Calculated properties

Ag2GeTe3 (Imm2) was studied in r²SCAN (remark: metallic, and in good metals electrons carry most of the heat; the lattice part leaves out scattering by electrons, so may be too high), where its lowest optical phonon at the zone centre (negative if imaginary) equals 22.39 cm⁻¹, its mean lattice thermal conductivity at 300 K equals 1.130 W/(m K) and its mean lattice thermal conductivity at 300 K with a single isotope of each element equals 1.138 W/(m K). tetragonal Co2RhTi (P4/mmm) was studied in r²SCAN, where its lattice constant a equals 3.635 Å, its lattice constant c equals 3.664 Å, its density equals 9.215 g/cm³, its mean distance to the nearest neighbour equals 2.570 Å and its mean distance from Co to its 12 nearest neighbours equals 2.577 Å. CaYIr2Ga (Imm2) (+1.5% shear strain between [001] and [100]) was studied in HSE, where its calculated band gap equals 0.00 eV. orthorhombic Na3S2Se2Ta (Fmm2) was studied in DFT-LDA, where its formation energy equals -1.06 eV per atom.